GGA-PBEsol gives Mg2Zn2TeS3 (Cm) (remark: doubtful) a hole conductivity effective mass (directional harmonic mean) of 0.427 m_e.
GAM predicts that CsMg3ZnPAs2 (Pmm2) (-0.5% biaxial strain in the (010) plane) has a hole conductivity effective mass (directional harmonic mean) of 0.419 m_e, a median optical transition energy of 3.838 eV, a total energy per atom referenced to zero strain of 0.356 meV per atom and a half-trace of the in-plane stress tensor (compression negative) of -0.356 GPa.